DFT results

## elementary step *SiBrCl$_{3}$ → *SiBrCl$_{2}$ + *Cl on the Si/Ti-terminated (131) facet of TiSi$_{2}$ (C54 structure, a < b < c)
rev-vdW-DF2 results
d$_{TS}$(Si-Cl), breaking bond: 2.18 angstrom
ν‡ (magnitude of the imaginary frequency, fixed slab): 61 cm⁻¹
q$_{Bader}$(ads) at the TS: -0.35 e
ZPE correction to the forward barrier: -0.02 eV

## SiH$_{3}$Cl(ads) → SiH$_{3}$(ads) + Cl(ads) on Si-terminated CoSi$_{2}$(111), iPr-amd-precovered at 1.3 nm⁻², 1.49 nm² cell, iPr-amd: N,N'-diisopropylacetamidinate
rev-vdW-DF2 results
d$_{TS}$(Si-Cl), breaking bond: 2.36 angstrom
ν‡ (magnitude of the imaginary frequency, fixed slab): 27 cm⁻¹
q$_{Bader}$(ads) at the TS: -0.47 e
ZPE correction to the forward barrier: -0.05 eV